Computed values

- amorphous InGaZnO4 (cooled at 270 K/ps), O atom (bonded to 3 In and 1 Zn; 3.87 Å from the defect) at interstitial H (charge -1; as a hydroxyl; nearest metals Ga at 2.4 Å, In at 2.5 Å, Zn at 2.6 Å, In at 2.7 Å and Zn at 2.7 Å): LAK on r²SCAN geometries (remark: such values missed their lab check; a learned potential made the glass; it may ionize in a larger cell; metals trap two of the electrons, and in HSE06 such forms are almost never as stable as charge +1; includes a lasting rearrangement of the glass) ¹⁷O quadrupole coupling constant (C_Q) 1.73 MHz
- amorphous oxide with a metal composition of In:Ga:Zn = 1:2:1, O atom (bonded to 2 In, 1 Ga and 1 Zn; 3.42 Å from the defect) at an O vacancy holding one H (charge +1; as H on metal; the missing O was bonded to 2 In and 1 Ga; nearest metals In at 2.0 Å, In at 2.1 Å, Ga at 3.0 Å, In at 3.3 Å and Zn at 3.3 Å): LAK on r²SCAN geometries (remark: such values missed their lab check; a learned potential made the glass) ¹⁷O quadrupole coupling constant (C_Q) 2.49 MHz